We ran HSE06 on the (010) surface plane of Cs3AsSe4 (Pnma) (outermost layer Cs, subsurface Se, from the bulk band edges) and found that its CBM depth below vacuum is 1.78 eV.